DFT results

With LDA on r2SCAN+rVV10 geometries, we obtain for a freestanding HfO2 membrane with (-111) faces and 6 cation layers, derived from the monoclinic P21/c polymorph (1 substitutional Mg (Hf site, second cation layer) and 1 V_O per 44 Å² supercell, clean slab) (remark: the same calculation in r2SCAN+rVV10 missed its lab check) a segregation energy from the film's middle (negative if favorable) of -0.282 eV per Mg.